First-principles data

According to HSE06, Pd replacing Ru (site 3 of 4) in tetragonal Ti2NbRu3 (P4/mmm, no. 123) (doped with 16.7% palladium) has a DOS within ~0.4 eV of EF of 0.589 states/eV per atom.
At the LDA level, the (010) surface of Ag2SnSSe2 (Cmc21) (3.6 Å film) shows a calculated lowest direct bandgap of 1.096 eV.
At the PBEsol level, the (110) face of monoclinic LaCu2F6 (C2/m, no. 12) (film 7.4 angstroms in thickness) shows an ionization potential (IP) of 5.47 eV.
According to HSE06, Re replacing Al (site 1 of 2) in D022 tantalum trialuminide (1 in every 27 substituted) has a DOS within ~0.4 eV of EF of 0.255 states/eV per atom.
According to HSE06, triclinic Al2Si2S3O3 (P1, no. 1) has a formation enthalpy of -1.72 eV per atom.
According to PBEsol, Pt7Ag5 (P2/m) has a DOS within ~0.4 eV of EF of 0.848 states/eV per atom, an isotropic shear modulus μ (Hill approximation) of 58.15 GPa, a modulus of elasticity (Hill average) of 159.3 GPa, a ν_VRH of 0.370, a polycrystalline longitudinal sound velocity of 4.077 km s⁻¹ and a vt (polycrystal) of 1.852 km s⁻¹.
According to r2SCAN+D3(BJ)-ATM, P replacing C in tetragonal Al4CN2O (I-42m, no. 121) (1 in every 5 substituted) (remark: doubtful) has a total spin moment per cell of 0.481 Bohr magnetons and a largest on-site spin moment of 0.005 Bohr magnetons.
At the r2SCAN level, the (110) face of tetragonal Ti4MoIr5 (P4/mmm, no. 123) (film 8.1 angstroms in thickness) shows a surface energy σ of 2.55 J/m^2.
According to PBEsol, the (100) surface of ZrTaC2 (P4/nmm) (8.0 Å film) has a surface energy σ of 3.43 J/m^2.
At the PET-OMat-S (machine-learned potential) level, a neutral Al vacancy (13-fold site) in Ti6Ru7Al16 (Fm-3m) (29-atom cell, from the pure elements) shows a formation energy E_f of 2.55 eV.
At the HSE06 level, the (001) surface of PtBi2 (Pnnm) (10.4 Å film) shows a vacuum work function of 4.47 eV.
At the PBEsol+D3 level, a sheet of α-MgCl2 (R-3m) (4 layers) shows a CBM depth below vacuum of 2.36 eV.